r2SCAN (our DFT code, free layers: 2, k points: 12, layers: 4, smearing ev: 0.08, spin orbit: False) run on O adsorbed on monolayer Cu on Ir(111) finished: O adsorption energy from 1/2 to 1 ML = 0.2 eV
the mean of r2SCAN and BEEF-vdW run on O* on the Tc monolayer of Tc/Co/Rh(111) finished: O adsorption energy from 1/2 to 1 ML = -2.95 eV, energy of swapping the top two layers under oxygen = 0.15 eV/atom
RPA (GPAW) run on oxygen adsorbed on Re(0001) strained by +9% finished: O adsorption energy from 1/2 to 1 ML = -3.59 eV
RPA (VASP) run on chemisorbed O on 1 ML of Ir on Pt-covered Pd(111) strained by +4% finished: O adsorption energy from 1/2 to 1 ML = -1.36 eV
RPA (GPAW, k points: 12) run on oxygen adsorbed on Mo(110) strained by -2% finished: O adsorption energy from 1/2 to 1 ML = -3.46 eV
r2SCAN (our DFT code) run on oxygen on a monolayer of Tc on Ru(0001) at +2% strain finished: O adsorption energy from 1/2 to 1 ML = -3.06 eV
HSE06 (VASP, free layers: 2, layers: 4) run on oxygen adsorbed on Zr(0001) strained by +0.7% finished: O adsorption energy from 1/2 to 1 ML = -5.24 eV
HSE06 (VASP, free layers: 3, layers: 6) run on oxygen adsorbed on a single atomic layer of platinum on palladium (111) subjected to +2% strain finished: O adsorption energy from 1/2 to 1 ML = 0.59 eV
RPA (VASP, free layers: 2, layers: 4) run on oxygen adsorbed on +1%-strained W(110) with a subsurface Mo layer finished: O adsorption energy from 1/2 to 1 ML = -3.70 eV
RPA (GPAW, free layers: 2, layers: 4) run on oxygen on Ru(0001) at -2.5% strain finished: O adsorption energy from 1/2 to 1 ML = -1.39 eV
RPA (GPAW, free layers: 2, k points: 12, layers: 4) run on oxygen on a monolayer of Pd on Os(0001) finished: O adsorption energy from 1/2 to 1 ML = 0.87 eV
the mean of r2SCAN and BEEF-vdW run on O adsorbed on monolayer Ta on Nb(110) finished: O adsorption energy from 1/2 to 1 ML = -3.99 eV, energy of swapping the top two layers under oxygen = -0.12 eV/atom
the mean of r2SCAN and BEEF-vdW run on oxygen adsorbed on a single atomic layer of technetium on rhenium (0001) subjected to +8% strain finished: O adsorption energy from 1/2 to 1 ML = -3.06 eV, energy of swapping the top two layers under oxygen = 0.27 eV/atom
HSE06 (VASP, free layers: 2, k points: 12, layers: 6) run on oxygen on a monolayer of Ru on Rh(111) at +0.7% strain finished: O adsorption energy from 1/2 to 1 ML = -1.78 eV
the mean of r2SCAN and BEEF-vdW run on oxygen adsorbed on +3%-strained Cr(110) with a subsurface Mo layer (remark: a layer is far from its own lattice) finished: O adsorption energy from 1/2 to 1 ML = -3.10 eV, energy of swapping the top two layers under oxygen = 0.14 eV/atom
r2SCAN (VASP, four layers) run on oxygen adsorbed on +6%-strained Re(0001) with a subsurface Ir layer finished: O adsorption energy from 1/2 to 1 ML = -3.47 eV
the mean of r2SCAN and BEEF-vdW run on oxygen adsorbed on -2.5%-strained Ru(0001) with a subsurface Os layer finished: O adsorption energy from 1/2 to 1 ML = -1.36 eV, energy of swapping the top two layers under oxygen = 0.15 eV/atom
r2SCAN (our DFT code, free layers: 2, k points: 12, layers: 6, spin orbit: False) run on oxygen adsorbed on a single atomic layer of rhenium on tungsten (110) subjected to +1% strain finished: O adsorption energy from 1/2 to 1 ML = -2.95 eV
r2SCAN (our DFT code, free layers: 2, k points: 12, layers: 4) run on oxygen adsorbed on +2%-strained Os(0001) with a subsurface Ir layer finished: O adsorption energy from 1/2 to 1 ML = -1.94 eV
r2SCAN (our DFT code, free layers: 2, k points: 12, layers: 4) run on oxygen on a monolayer of Rh on Ir on Rh(111) at +1% strain finished: O adsorption energy from 1/2 to 1 ML = -0.97 eV
the mean of r2SCAN and BEEF-vdW run on oxygen adsorbed on a single atomic layer of hafnium on zirconium (0001) subjected to -3% strain finished: O adsorption energy from 1/2 to 1 ML = -5.28 eV, energy of swapping the top two layers under oxygen = 0.071 eV/atom
HSE06 (VASP, free layers: 2, k points: 12, layers: 4) run on O* on +3%-strained Cu/Cu/Co(0001) finished: O adsorption energy from 1/2 to 1 ML = 1.75 eV
BEEF-vdW (Quantum ESPRESSO, free layers: 2, k points: 12, layers: 4) run on chemisorbed O on 1 ML of Ru on Ir-covered Rh(111) strained by +2% finished: O adsorption energy from 1/2 to 1 ML = -1.75 eV
the mean of r2SCAN and BEEF-vdW run on oxygen on a monolayer of Pt on Ir on Pt(111) at +2% strain finished: O adsorption energy from 1/2 to 1 ML = 0.1 eV, energy of swapping the top two layers under oxygen = -0.15 eV/atom
the mean of r2SCAN and BEEF-vdW run on oxygen adsorbed on Pt(111) strained by +1% finished: O adsorption energy from 1/2 to 1 ML = 0.42 eV, energy of swapping the top two layers under oxygen = 0.00 eV/atom
the mean of r2SCAN and BEEF-vdW run on chemisorbed O on 1 ML of Ir on Pd-covered Pt(111) strained by +3% finished: O adsorption energy from 1/2 to 1 ML = -1.21 eV, energy of swapping the top two layers under oxygen = 0.099 eV/atom